Calculated properties

With DD-PBE0 on HSE06 geometries, we obtain for C on O's site next to Lu on Hf's site in monoclinic HfO2 [P21/c] (charge 0, spin 1/2, on the O site with 3 Hf at a mean 2.08 Å, about C1 symmetry, nucleus: Hf with 7 O at 2.05 to 2.22 Å, 3.07 Å from the atom with the most spin) a net spin on the atom (in its Voronoi cell) of 0.007 electrons.
With r2SCAN on HSE06 geometries, we obtain for a nitrogen–titanium defect pair (N_i–Ti_Si) in 4H-silicon carbide [P63mc, No. 186] (4H polytype, charge +2, spin 1/2, on the quasi-cubic site of Si, about Cs symmetry, nucleus: Ti with 5 C at 1.96 to 2.79 Å, 1 N at 2.15 Å and 2 Si at 2.64 Å, part of the defect, 2.15 Å from the atom with the most spin) a net spin on the atom (in its Voronoi cell) of -0.003 electrons.